monoclinic zirconium dioxide, Zn substitutional on Zr (Zn_Zr), spin magnetic moments of 2 and 1 μB in charge states +2 and +1, respectively / DD-r2SCAN (remark: the same atoms are lower as another defect; one charge is never the lowest (negative U); the host itself traps this carrier about as well) / (+2/+1) double donor level above the valence band: 1.10 eV / (+2/+1) double donor level below the conduction band: 4.91 eV
ordered Ga₀.₇₅Al₀.₂₅P (space group P4̄3m), interstitial Ru (Ruᵢ), chemically ordered alloy / r2SCAN with HSE06 band edges (remark: a lower state may be missing; less sure for a partly filled d or f shell; a charge may not be stable) / (0/−1) acceptor level above the valence band: 1.92 eV / (0/−1) acceptor level below the conduction band: 0.37 eV / (−1/−2) double acceptor level above the valence band: 1.92 eV / (−1/−2) double acceptor level below the conduction band: 0.36 eV
IGZO (InGaZnO₄) (space group P2/m), vacancy-Al pair (V_In–Al_Zn), ordered-cation cell, In site, coordination number 6 (O), d_avg = 2.19 Å, M = 2 μB (q = 0), M = 1 μB (q = -1) / HSE06 hybrid DFT (remark: one charge is never the lowest (negative U); the same atoms are lower as another defect; the spin is unsure) / (0/−1) acceptor level above the valence band: 0.76 eV / (0/−1) acceptor level below the conduction band: 2.26 eV
bixbyite indium(III) oxide, Zr-Zn pair (Zr_In–Zn_In), lowest formation energy configuration for each q / DD-r2SCAN (remark: its two charges lie on unlike sites or axes; not checked against measurements) / (+1/0) donor level above the valence band: 1.02 eV / pressure coefficient of the (+1/0) transition level relative to the valence band maximum: -10 meV/GPa / d(EC − ET)/dp, +1/0 level: 46 meV/GPa
zircon-type ZrSiO₄, Y-La pair (Y_Zr–La_Zr), lowest formation energy configuration for each q / DD-r2SCAN (remark: not checked against measurements) / (0/−1) acceptor level above the valence band: 1.08 eV / pressure coefficient of the (0/-1) transition level relative to the valence band maximum: -8 meV/GPa / d(EC − ET)/dp, 0/-1 level: 35 meV/GPa
B1 magnesia, Os substitutional on Mg (Os_Mg), spin magnetic moments of 2 and 1 μB in charge states +2 and +1, respectively / HSE06 hybrid DFT / (+2/+1) double donor level above the valence band: 2.50 eV / (+2/+1) double donor level below the conduction band: 4.04 eV
adatom of N on free-standing monolayer ZrNCl (β) / HSE06 hybrid DFT (remark: the same atoms are lower as another defect; such values missed their lab check) / (+1/0) donor level above the valence band: 0.54 eV / (+1/0) donor level below the conduction band: 2.35 eV / vacuum-referenced (+1/0) charge transition level: -6.89 eV
cubic boron arsenide, Ir substitutional on B (Ir_B) / HSE06 hybrid DFT (remark: spin-orbit coupling matters here, and is left out; less sure for a partly filled d or f shell) / (+1/0) donor level above the valence band: 0.68 eV / (+1/0) donor level below the conduction band: 1.14 eV / (0/−1) acceptor level above the valence band: 1.49 eV / (0/−1) acceptor level below the conduction band: 0.33 eV